With r2SCAN + one-dimensional multiphonon theory with HSE06 coupling, we obtain for Zn substituting for Si (Zn(Si)) in low quartz (SiO2) (spin magnetic moments of 1 and 0 μB in charge states +1 and 0, respectively, metastable in charge state +1) (remark: it has rearranged away from the named sites; the same atoms are lower as another defect; the spin is unsure; one vibration describes it poorly; from an extrapolated curve; other routes probably dominate; such values missed their lab check badly, and real capture can be far faster) a direct NMP hole capture cross section, 300 K, charge state 0 of 2.3e-17 cm².